Relaxed structures from a DFT study of Mg on C's site next to Si on C's site in C (Fd-3m)

They can include metastable forms and reference structures, such as a clean host or a free molecule. Learned potentials proposed many of the starting structures, and made any amorphous part.

A periodic cell (C254MgSi, charge -1, net moment 1 μB), relaxed in DD-r2SCAN (17.3% exact exchange):
256
Lattice="-7.0916 7.0916 7.0916 7.0916 -7.0916 7.0916 7.0916 7.0916 -7.0916" pbc="T T T"
C 7.096 7.055 -7.054
C 6.208 6.181 -6.183
C 7.094 5.304 -5.304
C 5.319 7.087 -5.314
C 6.204 4.425 -4.425
C 9.748 4.432 -4.408
C 4.431 6.205 -4.43
C 7.974 6.205 -4.424
C 6.203 7.977 -4.431
C 7.087 3.543 -3.542
C 5.317 5.316 -3.546
C 8.853 5.329 -3.541
C 3.548 7.096 -3.546
C 7.087 7.093 -3.546
C 5.318 8.863 -3.547
C 10.573 3.609 -3.439
C 2.659 2.661 -2.657
C 4.429 4.428 -2.663
C 7.965 4.436 -2.653
C 2.663 6.212 -2.663
C 6.201 6.205 -2.661
C 4.432 7.978 -2.661
C 2.662 9.75 -2.658
C 9.7 2.682 -2.616
C 3.548 1.77 -1.77
C 7.083 1.774 -1.772
C 1.773 3.548 -1.772
C 5.316 3.54 -1.778
C 3.545 5.314 -1.781
C 7.084 5.319 -1.776
C 5.317 7.089 -1.779
C 3.546 8.863 -1.774
C 1.778 10.633 -1.767
C 10.567 1.769 -1.736
C 8.829 3.552 -1.748
C 2.675 0.879 -0.874
C 6.201 0.892 -0.891
C 9.713 0.889 -0.855
C 4.431 2.658 -0.887
C 7.957 2.662 -0.872
C 2.658 4.431 -0.889
C 6.199 4.423 -0.895
C 4.429 6.191 -0.903
C 7.975 6.207 -0.893
C 2.658 7.974 -0.892
C 6.205 7.976 -0.895
C 0.89 9.747 -0.881
C 2.669 11.511 -0.876
C 0.895 13.279 -0.877
C 0.926 2.656 -0.845
C 3.554 -0.005 0.006
C 7.086 0.014 -0.008
C 10.624 0 0.013
C 1.807 1.776 0.036
C 5.316 1.775 0
C 8.843 1.774 0.019
C -0.001 3.548 0.001
C 3.546 3.543 0.002
C 7.08 3.542 0.004
C 1.768 5.315 -0.003
C 5.318 5.3 -0.02
C 8.859 5.322 0.004
C 3.542 7.07 -0.026
C 7.095 7.086 -0.016
C 1.776 8.861 0.005
C 0.004 10.633 0.007
C 1.781 12.396 0.009
C 4.419 7.936 0.849
C 2.666 -0.895 0.895
C 6.209 -0.86 0.869
C 9.749 -0.884 0.892
C 0.897 0.879 0.904
C 4.435 0.89 0.889
C 7.968 0.895 0.895
C 11.524 0.887 0.888
C -0.885 2.661 0.888
C 2.677 2.656 0.906
C 6.199 2.66 0.89
C 9.748 2.661 0.889
C 0.882 4.431 0.887
C 4.43 4.428 0.882
C 7.976 4.426 0.885
C -0.892 6.212 0.892
C 2.651 6.196 0.88
C 6.203 6.173 0.852
C 0.88 7.974 0.886
C -0.887 9.75 0.89
C 2.679 9.728 0.908
C 0.896 11.511 0.898
C 7.114 -1.713 1.742
C 5.324 7.052 1.709
C 3.555 -1.781 1.783
C 10.636 -1.774 1.776
C 1.778 -0.005 1.783
C 5.319 0.012 1.769
C 8.869 0.014 1.777
C 0.001 1.77 1.776
C 3.555 1.775 1.783
C 7.086 1.776 1.778
C 10.639 1.775 1.774
C 1.773 3.543 1.775
C 5.316 3.543 1.773
C 8.865 3.544 1.774
C -0.01 5.314 1.774
C 3.541 5.314 1.769
C 7.092 5.303 1.76
C -1.774 7.096 1.777
C 1.745 7.07 1.771
C 3.526 8.759 1.755
C -0.002 8.863 1.775
C -1.775 10.633 1.779
C 1.786 10.625 1.789
C 6.236 7.943 2.455
C 6.25 -2.565 2.593
C 8.002 6.178 2.64
C 2.62 7.936 2.647
C 9.75 -2.657 2.661
C 4.428 -0.868 2.657
C 7.991 -0.861 2.653
C 2.66 0.89 2.664
C 6.204 0.894 2.662
C 9.755 0.893 2.659
C -2.658 2.658 2.659
C 0.884 2.658 2.66
C 4.436 2.659 2.665
C 7.978 2.66 2.661
C -0.892 4.428 2.658
C 2.654 4.428 2.659
C 6.204 4.426 2.656
C 9.757 4.424 2.659
C -2.659 6.205 2.66
C 0.869 6.191 2.657
C 4.426 6.201 2.654
C -0.89 7.978 2.661
C -2.662 9.75 2.662
C 0.884 9.747 2.664
C 10.636 -3.546 3.546
C 7.094 -3.432 3.506
C 8.874 -1.756 3.546
C 5.307 -1.732 3.535
C 3.54 0.012 3.547
C 7.093 0.012 3.545
C 1.771 1.775 3.545
C 5.321 1.777 3.55
C 8.866 1.776 3.547
C -3.542 3.541 3.546
C -0.007 3.54 3.544
C 3.544 3.543 3.544
C 7.092 3.544 3.547
C -1.774 5.316 3.545
C 1.751 5.3 3.546
C 5.309 5.308 3.538
C 7.134 7.039 3.483
C -3.543 7.087 3.548
C -0.008 7.089 3.545
C -1.776 8.863 3.546
C 1.759 8.863 3.55
C 3.48 7.052 3.553
C 5.993 -4.021 4.221
C 7.987 -2.632 4.429
C 2.64 -0.86 4.438
C 6.202 -0.869 4.431
C 0.88 0.892 4.43
C 4.433 0.894 4.433
C 7.979 0.892 4.432
C -0.889 2.656 4.429
C 2.661 2.66 4.428
C 6.207 2.66 4.436
C -2.654 4.425 4.433
C 0.876 4.423 4.427
C 4.427 4.426 4.433
C 7.983 4.426 4.434
C -4.412 6.181 4.437
C -0.89 6.205 4.43
C 2.623 6.173 4.431
C 6.194 6.175 4.422
C -2.66 7.977 4.432
C 0.876 7.976 4.434
C -0.891 9.748 4.431
C 4.365 -2.565 4.478
C 4.226 7.943 4.465
C 5.277 -3.432 5.323
C 7.091 -1.757 5.32
C 3.513 -1.713 5.343
C 1.764 0.014 5.315
C 5.317 0.012 5.322
C 8.864 0.004 5.316
C -0.001 1.774 5.311
C 3.549 1.776 5.314
C 7.094 1.776 5.322
C -1.771 3.543 5.316
C 1.775 3.542 5.309
C 5.319 3.544 5.321
C -3.533 5.304 5.322
C -0.005 5.319 5.313
C 3.531 5.303 5.321
C 7.094 5.31 5.323
C -5.283 7.055 5.325
C -1.775 7.093 5.316
C 1.755 7.086 5.324
C 5.254 7.039 5.362
C 7.272 -5.422 5.5
C 4.428 -4.425 6.195
C 2.646 -2.646 6.214
C 6.2 -2.632 6.216
C 4.425 -0.861 6.22
C 7.976 -0.88 6.204
C 2.666 0.895 6.197
C 6.204 0.892 6.207
C -2.656 2.655 6.204
C 0.899 2.662 6.186
C 4.432 2.66 6.207
C -0.882 4.436 6.194
C 2.656 4.426 6.204
C 6.205 4.426 6.211
C -2.653 6.205 6.203
C 0.878 6.207 6.204
C 4.411 6.178 6.231
C 6.239 -6.235 6.275
C 5.324 -5.314 7.095
C 3.542 -3.542 7.092
C 5.317 -1.756 7.102
C 3.548 0.014 7.097
C 7.088 0.004 7.092
C -1.771 1.772 7.08
C 1.79 1.774 7.071
C 5.318 1.776 7.095
C -3.532 3.534 7.106
C 3.545 3.544 7.094
C 0.024 3.552 7.058
C -1.769 5.329 7.081
C 1.775 5.322 7.088
C 5.315 5.303 7.108
C 0.916 0.889 7.942
C -0.844 2.682 7.928
C 4.432 -2.657 7.979
C 2.664 -0.884 7.977
C 4.431 0.893 7.984
C 2.66 2.661 7.976
C -2.637 4.432 7.977
C 0.894 4.445 7.966
C 4.43 4.424 7.986
C 0.035 1.769 8.796
C -1.668 3.609 8.802
C 5.317 -3.546 8.865
C 3.548 -1.774 8.864
C 1.784 0 8.853
C 3.545 1.776 8.868
C 1.772 3.55 8.863
C 0.874 2.667 9.749
C 2.66 0.887 9.752
Si -2.391 2.469 10.021
C 1.788 -1.789 10.636
C 1.775 1.777 10.644
Mg -1.073 1.276 11.339
C 0.954 0.857 11.559

A periodic cell (C254MgSi, charge +1, net moment 1 μB), relaxed in r2SCAN:
256
Lattice="-7.1201 7.1201 7.1201 7.1201 -7.1201 7.1201 7.1201 7.1201 -7.1201" pbc="T T T"
C 7.12 7.117 -7.111
C 6.229 6.224 -6.223
C 7.125 5.335 -5.336
C 5.339 7.119 -5.336
C 4.451 6.23 -4.449
C 3.563 3.562 -3.563
C 7.118 3.558 -3.56
C 5.341 5.338 -3.563
C 3.565 7.126 -3.561
C 2.676 2.677 -2.671
C 4.451 4.447 -2.677
C 8.002 4.451 -2.668
C 2.68 6.241 -2.673
C 6.23 6.228 -2.676
C 4.452 8.012 -2.674
C 2.671 9.79 -2.67
C 9.743 2.685 -2.625
C 3.56 1.78 -1.78
C 7.111 1.779 -1.778
C 1.796 3.579 -1.779
C 5.339 3.553 -1.788
C 8.87 3.566 -1.757
C 3.564 5.337 -1.791
C 7.116 5.337 -1.787
C 5.34 7.116 -1.791
C 3.56 8.9 -1.784
C 1.783 10.677 -1.775
C 10.608 1.787 -1.739
C 2.673 0.892 -0.886
C 6.224 0.891 -0.89
C 0.918 2.703 -0.858
C 4.449 2.668 -0.892
C 7.991 2.669 -0.877
C 6.226 4.437 -0.904
C 2.677 4.455 -0.89
C 0.892 6.242 -0.886
C 4.449 6.215 -0.912
C 8.012 6.227 -0.902
C 2.667 8.007 -0.9
C 6.233 8.005 -0.905
C 0.891 9.788 -0.888
C 9.745 0.882 -0.848
C 13.337 0.901 -0.842
C 3.561 -0.004 0.003
C 7.114 0.005 0
C 10.66 -0.004 0.022
C 1.791 1.784 0.013
C 5.336 1.779 0
C 8.877 1.782 0.021
C -0.001 3.581 0.021
C 3.561 3.558 -0.001
C 7.11 3.554 0.001
C 1.778 5.34 -0.001
C 5.34 5.316 -0.027
C -0.004 7.127 0.003
C 3.553 7.095 -0.036
C 7.127 7.111 -0.024
C 1.78 8.896 -0.002
C 5.341 8.897 -0.023
C 0.005 10.676 0.005
C 6.23 6.188 0.841
C 4.432 7.961 0.834
C 6.232 -0.879 0.887
C 9.782 -0.892 0.902
C 0.893 0.891 0.896
C 4.449 0.89 0.891
C 7.998 0.892 0.901
C 11.562 0.89 0.902
C -0.891 2.678 0.901
C 2.675 2.67 0.896
C 6.223 2.667 0.891
C 9.785 2.671 0.897
C 4.449 4.442 0.883
C 8.009 4.44 0.884
C 0.889 4.456 0.9
C -0.894 6.244 0.904
C 2.662 6.221 0.882
C 0.882 8.008 0.889
C -0.89 9.79 0.893
C 2.682 9.768 0.9
C 0.899 11.564 0.897
C 5.34 7.07 1.691
C 3.529 8.784 1.738
C 3.573 -1.792 1.792
C 10.68 -1.781 1.784
C 7.143 -1.744 1.772
C 1.783 -0.004 1.783
C 5.339 0.005 1.78
C 8.901 0.01 1.787
C -0.001 1.78 1.783
C 3.561 1.779 1.782
C 7.113 1.782 1.785
C 10.677 1.783 1.786
C -1.784 3.563 1.786
C 1.778 3.558 1.782
C 5.336 3.554 1.777
C 8.899 3.558 1.782
C -0.011 5.34 1.787
C 3.553 5.332 1.773
C 7.12 5.32 1.759
C -1.781 7.128 1.787
C 1.749 7.097 1.775
C -0.002 8.9 1.782
C -1.779 10.676 1.784
C 1.796 10.667 1.793
C 6.256 7.964 2.414
C 8.038 6.198 2.637
C 2.682 -2.68 2.692
C 9.793 -2.666 2.671
C 6.275 -2.615 2.655
C 0.891 -0.892 2.672
C 4.452 -0.884 2.673
C 8.022 -0.869 2.672
C -0.89 0.889 2.671
C 2.671 0.89 2.67
C 6.227 0.894 2.673
C 9.791 0.896 2.673
C -2.671 2.67 2.673
C 0.888 2.669 2.671
C 4.449 2.667 2.67
C 8.008 2.67 2.672
C -0.897 4.449 2.673
C 2.664 4.443 2.669
C 6.229 4.439 2.662
C -2.671 6.232 2.672
C 0.871 6.217 2.671
C 4.444 6.218 2.658
C -0.894 8.013 2.673
C 2.622 7.965 2.656
C -2.67 9.789 2.671
C 0.888 9.787 2.673
C -0.89 11.568 2.671
C 5.327 5.322 3.548
C 7.173 7.061 3.476
C 7.158 -3.477 3.559
C 1.78 -1.778 3.565
C 5.341 -1.757 3.564
C 8.919 -1.756 3.56
C 0 -0.002 3.557
C 3.56 0.004 3.561
C 7.122 0.011 3.562
C -1.78 1.779 3.559
C 1.779 1.778 3.557
C 5.34 1.781 3.561
C 8.9 1.783 3.562
C -3.559 3.558 3.561
C -0.007 3.555 3.559
C 3.557 3.554 3.557
C 7.119 3.557 3.56
C -1.784 5.34 3.562
C 1.757 5.32 3.558
C 8.911 5.327 3.556
C -3.56 7.12 3.56
C -0.009 7.118 3.561
C 3.488 7.079 3.554
C -1.782 8.899 3.561
C 1.765 8.897 3.563
C 3.529 -3.518 3.676
Mg 5.964 8.27 4.19
C 0.89 0.89 4.445
C 4.452 0.894 4.449
C -0.893 2.668 4.446
C 2.671 2.667 4.444
C 0.878 4.439 4.448
C 8.013 4.445 4.449
C -4.447 6.226 4.449
C -0.896 6.23 4.45
C 6.217 6.182 4.439
C -0.894 9.787 4.448
C 6.256 -4.194 4.496
C 4.432 -2.614 4.499
C 8.043 -2.626 4.453
C 2.667 -0.88 4.453
C 6.233 -0.875 4.455
C 8.01 0.896 4.45
C 6.23 2.669 4.451
C -2.671 4.449 4.45
C 4.442 4.438 4.45
C 2.625 6.188 4.458
C 4.186 7.92 4.54
C -2.672 8.01 4.45
C 0.877 8.007 4.454
C 7.127 -1.756 5.35
C 1.78 0.004 5.334
C 5.34 0.011 5.344
C 8.9 0.006 5.336
C 0.002 1.778 5.33
C 3.565 1.781 5.334
C 7.12 1.783 5.342
C -1.781 3.56 5.336
C 1.781 3.554 5.33
C 5.339 3.556 5.341
C -3.559 5.337 5.344
C -0.007 5.34 5.335
C 3.54 5.318 5.344
C 7.12 5.331 5.343
C -5.336 7.119 5.341
C -1.784 7.12 5.34
C 1.758 7.112 5.348
C 7.173 -5.256 5.4
C 5.34 -3.47 5.39
C 3.553 -1.744 5.366
C 5.255 7.055 5.405
C 4.444 -4.438 6.242
C 2.662 -2.662 6.239
C 4.449 -0.868 6.246
C 2.68 0.893 6.219
C 6.23 0.896 6.232
C -2.668 2.667 6.225
C 0.902 2.668 6.21
C 4.451 2.669 6.23
C -4.445 4.445 6.238
C 2.662 4.438 6.232
C 6.229 4.443 6.236
C -0.888 4.453 6.22
C -2.67 6.23 6.23
C 0.877 6.226 6.234
C 8.007 6.231 6.229
C 6.23 -2.621 6.273
C 4.414 6.19 6.27
C 5.328 -5.328 7.138
C 3.553 -3.553 7.129
C 1.778 -1.779 7.12
C 5.34 -1.752 7.145
C 3.564 0.011 7.123
C 1.799 1.78 7.096
C 5.341 1.783 7.122
C -3.547 3.548 7.132
C 0.023 3.568 7.084
C 3.56 3.556 7.121
C -5.336 5.335 7.125
C -1.775 5.345 7.115
C 1.78 5.341 7.119
C 5.337 5.323 7.137
C 4.449 -2.663 8.018
C 2.677 -0.889 8.005
C 0.923 0.887 7.967
C 4.451 0.897 8.014
C -0.845 2.685 7.955
C 2.673 2.669 8.006
C -2.649 4.443 8.017
C 4.448 4.441 8.019
C 0.896 4.457 8.003
C -4.445 6.222 8.016
C 0.038 1.781 8.818
C -1.658 3.613 8.847
C 3.561 -1.779 8.902
C 1.796 -0.001 8.881
C 3.563 1.783 8.899
C 1.784 3.565 8.895
C 2.675 -2.676 9.79
C 2.676 0.891 9.783
C 0.89 2.678 9.783
Si -2.426 2.453 10.007
C 1.791 1.792 10.668
C 0.929 0.902 11.558

A periodic cell (C254MgSi), relaxed in r2SCAN:
256
Lattice="-7.1201 7.1201 7.1201 7.1201 -7.1201 7.1201 7.1201 7.1201 -7.1201" pbc="T T T"
C 6.228 6.225 -6.225
C 5.339 7.12 -5.337
C 4.451 6.231 -4.45
C 3.564 3.562 -3.563
C 7.117 3.559 -3.56
C 5.341 5.339 -3.563
C 3.566 7.127 -3.56
C 2.678 2.677 -2.671
C 4.451 4.447 -2.676
C 8 4.452 -2.666
C 2.681 6.242 -2.674
C 6.229 6.229 -2.675
C 4.452 8.012 -2.673
C 2.671 9.79 -2.669
C 9.738 2.688 -2.622
C 3.561 1.78 -1.78
C 7.11 1.778 -1.777
C 1.798 3.58 -1.779
C 5.339 3.553 -1.787
C 8.866 3.565 -1.756
C 3.566 5.338 -1.79
C 7.116 5.338 -1.787
C 5.341 7.117 -1.789
C 3.56 8.9 -1.782
C 1.784 10.677 -1.775
C 10.594 1.776 -1.734
C 2.674 0.89 -0.885
C 6.224 0.89 -0.889
C 9.744 0.89 -0.851
C 0.92 2.702 -0.859
C 4.449 2.668 -0.891
C 7.988 2.67 -0.875
C 6.225 4.438 -0.902
C 2.678 4.455 -0.89
C 0.892 6.241 -0.887
C 4.449 6.215 -0.911
C 2.667 8.007 -0.899
C 0.891 9.788 -0.888
C 0 -0.001 0.007
C 3.562 -0.005 0.005
C 7.112 0.003 0.002
C 10.659 -0.001 0.019
C 1.793 1.784 0.014
C 5.336 1.778 0.001
C 8.873 1.779 0.023
C 0 3.58 0.019
C 3.561 3.558 0
C 7.108 3.553 0.002
C 1.778 5.34 -0.001
C 5.34 5.317 -0.026
C 3.554 7.096 -0.033
C 1.779 8.896 0.001
C 0.004 10.677 0.005
C 6.229 6.191 0.845
C 4.431 7.962 0.839
C 6.232 -0.881 0.888
C 9.784 -0.89 0.899
C 0.894 0.89 0.895
C 4.449 0.889 0.892
C 7.997 0.894 0.903
C 11.562 0.891 0.899
C -0.892 2.677 0.899
C 2.676 2.67 0.897
C 6.223 2.667 0.893
C 9.783 2.67 0.896
C 4.449 4.444 0.885
C 8.009 4.441 0.885
C 0.889 4.455 0.899
C -0.895 6.242 0.903
C 2.661 6.221 0.883
C 0.88 8.007 0.888
C -0.89 9.79 0.892
C 2.683 9.764 0.904
C 0.899 11.563 0.897
C 5.342 7.074 1.695
C 3.527 8.784 1.748
C 10.681 -1.78 1.783
C 7.143 -1.747 1.775
C 1.784 -0.005 1.783
C 5.339 0.002 1.781
C 8.901 0.01 1.787
C -0.001 1.78 1.783
C 3.562 1.778 1.783
C 7.112 1.78 1.787
C 10.677 1.783 1.786
C -1.784 3.562 1.786
C 1.779 3.558 1.783
C 5.336 3.555 1.778
C 8.899 3.557 1.782
C -0.012 5.338 1.787
C 3.554 5.334 1.775
C 7.12 5.321 1.76
C -1.781 7.127 1.787
C 1.746 7.096 1.775
C -0.003 8.9 1.781
C -1.78 10.677 1.783
C 1.796 10.666 1.795
C 0.004 12.455 1.783
C 2.683 -2.684 2.696
C 9.795 -2.665 2.67
C 6.277 -2.619 2.652
C 0.891 -0.893 2.673
C 4.452 -0.888 2.674
C 8.024 -0.869 2.67
C -0.89 0.889 2.67
C 2.671 0.889 2.67
C 6.227 0.893 2.673
C 9.792 0.896 2.673
C -2.671 2.669 2.672
C 0.888 2.668 2.67
C 4.449 2.668 2.671
C 8.008 2.67 2.672
C -0.898 4.447 2.673
C 2.663 4.444 2.67
C 6.228 4.441 2.663
C -2.671 6.231 2.672
C 0.868 6.215 2.67
C 4.441 6.225 2.662
C -0.894 8.012 2.673
C 2.618 7.962 2.652
C -2.669 9.79 2.671
C 0.887 9.787 2.674
C -0.89 11.568 2.67
C 5.327 5.325 3.548
C 7.165 -3.475 3.564
C 1.779 -1.781 3.564
C 5.342 -1.763 3.563
C 8.922 -1.754 3.561
C 0 -0.002 3.557
C 3.56 0.002 3.56
C 7.122 0.009 3.562
C -1.78 1.779 3.559
C 1.78 1.778 3.557
C 5.34 1.781 3.561
C 8.9 1.783 3.562
C -3.558 3.557 3.562
C -0.008 3.553 3.56
C 3.557 3.555 3.557
C 7.119 3.557 3.56
C -1.784 5.339 3.562
C 1.753 5.317 3.561
C -3.559 7.12 3.56
C -0.011 7.117 3.562
C 3.474 7.074 3.564
C -1.782 8.899 3.561
C 1.761 8.897 3.563
C 3.527 -3.528 3.676
C 8.048 -2.625 4.45
C 0.89 0.89 4.445
C 4.452 0.893 4.448
C -0.893 2.667 4.447
C 2.672 2.667 4.444
C 0.877 4.438 4.446
C 4.442 4.441 4.449
C 8.014 4.445 4.45
C -4.446 6.225 4.45
C 2.624 6.191 4.45
C 6.217 6.186 4.438
C -0.894 9.787 4.448
C 6.262 -4.197 4.483
C 4.431 -2.619 4.498
C 2.667 -0.881 4.454
C 6.233 -0.877 4.454
C 8.01 0.895 4.45
C 6.23 2.67 4.451
C -2.671 4.448 4.451
C -0.896 6.229 4.45
C -2.671 8.009 4.451
C 0.876 8.006 4.454
C 4.196 7.977 4.483
C 7.128 -1.757 5.349
C 1.781 0.003 5.333
C 5.341 0.009 5.343
C 8.901 0.007 5.337
C 0.002 1.778 5.331
C 3.566 1.78 5.333
C 7.12 1.783 5.342
C -1.781 3.559 5.338
C 1.78 3.553 5.33
C 5.339 3.557 5.34
C -3.558 5.335 5.346
C -0.008 5.338 5.337
C 3.539 5.321 5.341
C 7.12 5.333 5.341
C -5.334 7.119 5.341
C -1.784 7.118 5.342
C 1.756 7.111 5.349
C 7.177 -5.253 5.398
C 5.342 -3.475 5.386
C 3.554 -1.747 5.364
C 5.252 7.062 5.398
C 4.441 -4.442 6.235
C 2.661 -2.663 6.239
C 0.892 -0.893 6.219
C 4.449 -0.869 6.245
C -0.887 0.886 6.217
C 2.681 0.894 6.218
C 6.229 0.895 6.231
C -2.668 2.666 6.228
C 0.904 2.67 6.21
C 4.451 2.67 6.229
C -4.444 4.443 6.24
C 2.664 4.441 6.23
C 6.228 4.445 6.235
C -0.888 4.452 6.221
C -2.669 6.228 6.233
C 0.877 6.227 6.233
C 6.217 -6.218 6.274
C 6.229 -2.625 6.269
C 4.417 6.199 6.261
C 5.327 -5.328 7.135
C 3.554 -3.555 7.126
C 1.778 -1.779 7.12
C 5.34 -1.754 7.143
C 0.008 -0.009 7.097
C 3.566 0.01 7.122
C 7.116 0.007 7.122
C -1.778 1.777 7.103
C 1.802 1.779 7.094
C 5.341 1.783 7.121
C -3.547 3.546 7.137
C 0.023 3.565 7.087
C 3.561 3.557 7.12
C -5.336 5.335 7.125
C -1.777 5.339 7.121
C 1.779 5.341 7.119
C 5.335 5.326 7.134
C 4.449 -2.665 8.017
C 2.678 -0.89 8.005
C 0.928 0.89 7.965
C 4.451 0.896 8.013
C -0.843 2.688 7.959
C 2.675 2.67 8.005
C -2.645 4.436 8.024
C 4.449 4.443 8.017
C 0.898 4.458 8.003
C -4.444 6.22 8.017
C 0.045 1.776 8.815
C 3.561 -1.78 8.902
C 1.798 -0.001 8.88
C 3.564 1.783 8.898
C -1.665 3.592 8.868
C 1.785 3.565 8.895
C -3.547 5.323 8.915
C -0.858 0.857 9.537
C 2.676 -2.677 9.791
C 0.92 -0.921 9.758
C 2.678 0.891 9.783
C 0.894 2.678 9.782
Si -2.42 2.419 10.041
C 0.057 -0.058 10.593
C 1.793 -1.794 10.676
C 1.793 1.792 10.668
Mg -1.148 1.147 11.313
C 0.933 0.902 11.558
C 0.888 -0.889 13.349
